Computed values

Ga2Ni2Ba (Fddd, No. 70)
functional: r2SCAN
spectral width of the hyperbolic regime: 0.00 eV
mean imaginary dielectric constant ε₂ due to interband transitions at wavelengths of 800 to 2500 nm: 34

LaAuZn2 (Cmcm)
functional: r2SCAN
worst-axis ρ0λ: 19.0 ×10⁻¹⁶ Ω m²

PuBeBaN3 (P21/m, No. 11)
functional: r2SCAN
transport spin polarisation: 100 %

NaAsI4 (C2/c, No. 15)
functional: r2SCAN+rVV10
Na-site Vzz: 0.66 ×10²¹ V/m²
EFG asymmetry parameter η at the Na site: 0.40
absolute value of the nuclear quadrupole coupling constant of sodium: 1.66 MHz
highest-frequency Na NQR line: 0.851 MHz
As-site Vzz: 6.46 ×10²¹ V/m²
EFG asymmetry parameter η at the As site: 0.59